Mg3BN3 (magnesium boronitride) in P63/mmc, Pd_B defect, 1/8 substitution by optB86b-vdW (remark: doubtful: it includes the strain energy of another functional's geometry) -> substitutional energy 5.34 eV